formula  space group  method  result
BiF5  Immm  r2SCAN+D4  ΔE_f -1.92 eV per atom
KHg2InO4  P-1  DFT (r2SCAN)  K_0 44 GPa
HfTaIr4B4  P1  DFT (r2SCAN)  total magnetic moment per atom 0.00 μB per atom
MnFeAs  Pnma  DFT (r2SCAN)  crystallographic density D_x 7.21 g/cm3; decomposition energy ΔE_d (compound minus competing phases) 81 meV per atom; E_coh 3.80 eV per atom; DOS at E_F 0.39 per eV per atom